ZnO (P63mc), wurtzite structure, in hydrostatic tension
functional: r2SCAN
volumetric strain at 0.8% mean normal strain: 2.4 %
volumetric strain at 2% mean normal strain: 6.1 %
volumetric strain at 4% mean normal strain: 12.5 %
volumetric strain at 6% mean normal strain: 19.1 %
volumetric strain at 8% mean normal strain: 26.0 %
volumetric strain at 10% mean normal strain: 33.1 %

V2AlC (P63/mmc), MAX phase, relaxed shear along [1-100] on (0001)
functional: r2SCAN
ΔV/V0 at shear strain γ = 1.4%: 0.0 %
ΔV/V0 at shear strain γ = 3.5%: 0.1 %
ΔV/V0 at shear strain γ = 7%: 0.4 %
ΔV/V0 at shear strain γ = 8.8%: 0.6 %
ΔV/V0 at shear strain γ = 10.5%: 0.9 %
ΔV/V0 at shear strain γ = 12.2%: 1.2 %

Ga2O3 (C2/m), β-Ga2O3 structure, b < c < a, β = 104°, uniaxial strain perpendicular to (010), in-plane lattice parameters fixed
functional: r2SCAN
remark: past the first instability in r2SCAN
volume change at 27% tensile strain: 27.0 %

AlAs (F-43m), sheared along [11-2] on the (111) plane with hydrostatic pressure held at 8 GPa, remaining stresses relaxed, stress and strain referenced to the hydrostatically compressed crystal
functional: r2SCAN
ΔV/V0 at shear strain γ = 21%: -1.6 %
ΔV/V0 at shear strain γ = 24.5%: -2.2 %
ΔV/V0 at shear strain γ = 28%: -2.9 %
ΔV/V0 at shear strain γ = 31.5%: -3.8 %
ΔV/V0 at shear strain γ = 35%: -4.7 %
ΔV/V0 at shear strain γ = 38.5%: -5.8 %

Ru (Fm-3m), fully relaxed (111)[11-2] shear deformation
functional: r2SCAN
remark: past the first instability in r2SCAN
ΔV/V0 at shear strain γ = 10.5%: 0.4 %
ΔV/V0 at shear strain γ = 14%: 0.8 %
ΔV/V0 at shear strain γ = 17.5%: 1.2 %
ΔV/V0 at shear strain γ = 21%: 1.6 %
ΔV/V0 at shear strain γ = 24.5%: 2.0 %

Cu (Fm-3m), ordered alloy with Li on 1 of 16 Cu sites, neutral Cu15Li cell of symmetry Im-3m, in tension along [110], other stresses relaxed
functional: r2SCAN
volume change at 1% tensile strain: 0.3 %
volume change at 2.5% tensile strain: 0.7 %
volume change at 5% tensile strain: 1.3 %
volume change at 6.2% tensile strain: 1.4 %
volume change at 7.5% tensile strain: 1.5 %
volume change at 8.1% tensile strain: 1.6 %

TiSi2 (P6222), C40 crystal, shear plane (0001), shear direction [-12-10], cell otherwise free to relax
functional: r2SCAN
remark: past the first instability in r2SCAN
ΔV/V0 at shear strain γ = 27%: 0.7 %
ΔV/V0 at shear strain γ = 28%: 1.0 %
ΔV/V0 at shear strain γ = 28.9%: 1.2 %
ΔV/V0 at shear strain γ = 29.8%: 1.6 %
ΔV/V0 at shear strain γ = 31.5%: 2.3 %

RuSi (Pm-3m), fully relaxed (112)[11-1] shear deformation
functional: r2SCAN
remark: past the first instability in r2SCAN
ΔV/V0 at shear strain γ = 14%: 1.8 %
ΔV/V0 at shear strain γ = 17.5%: 2.7 %
ΔV/V0 at shear strain γ = 21%: 3.8 %
ΔV/V0 at shear strain γ = 24.5%: 4.9 %
ΔV/V0 at shear strain γ = 28%: 6.2 %
ΔV/V0 at shear strain γ = 31.5%: 7.4 %

InAs (F-43m), fully relaxed (110)[1-10] shear deformation
functional: r2SCAN
ΔV/V0 at shear strain γ = 21%: -1.3 %
ΔV/V0 at shear strain γ = 24.5%: -1.9 %
ΔV/V0 at shear strain γ = 28%: -2.6 %
ΔV/V0 at shear strain γ = 31.5%: -3.4 %
ΔV/V0 at shear strain γ = 35%: -4.3 %
ΔV/V0 at shear strain γ = 38.5%: -5.4 %

GaSb (F-43m), tensile axis ∥ [110], all other σij = 0
functional: r2SCAN
volume change at 1% tensile strain: 0.5 %
volume change at 2.5% tensile strain: 1.4 %
volume change at 5% tensile strain: 2.7 %
volume change at 7.5% tensile strain: 3.8 %
volume change at 10% tensile strain: 5.0 %
volume change at 12.5% tensile strain: 6.0 %

SnO2 (P42/mnm), rutile-type structure, in shear on (001) along [010], other stresses relaxed
functional: r2SCAN
ΔV/V0 at shear strain γ = 1.4%: 0.0 %
ΔV/V0 at shear strain γ = 3.5%: 0.0 %
ΔV/V0 at shear strain γ = 7%: 0.0 %
ΔV/V0 at shear strain γ = 10.5%: 0.0 %
ΔV/V0 at shear strain γ = 14%: -0.2 %
ΔV/V0 at shear strain γ = 17.5%: -0.5 %

VSi2 (P6222), C40 crystal, shear plane (0001), shear direction [-12-10], cell otherwise free to relax
functional: r2SCAN
ΔV/V0 at shear strain γ = 19.2%: 0.8 %
ΔV/V0 at shear strain γ = 20.1%: 0.9 %
ΔV/V0 at shear strain γ = 21%: 0.9 %
ΔV/V0 at shear strain γ = 24.5%: 1.7 %